Computed values

compound, space group, theory, result
Sn3GeO8, #15, r²SCAN, computed band gap 2.1 eV
CaLa3Ga4, Pmmn, GGA-PBEsol, volume 26 Å³/atom
(021) ε-Ag3Sn surface, -, RPBE, surface energy 0.4 J/m2
Mn6Fe4Ge5Si, #38, r²SCAN, volume 13 Å³/atom